a-Al₂O₃ between two Mo(110) contacts (6.2 extra O/nm²), Mo atom (bonded to 2 O at 2.02 to 2.19 Å and 7 Mo at 2.55 to 3.16 Å; bonded to the added O; in the electrode's outer plane) at interstitial O (1.1 Å outside the electrode's outer plane) in a stack by r²SCAN ΔSCF (remark: atoms' shifts narrowly missed their lab check; one small model of the interface; the stack has a lower, rebuilt form) => XPS binding-energy shift of Mo 3d from the same atom's defect-free value 0.16 eV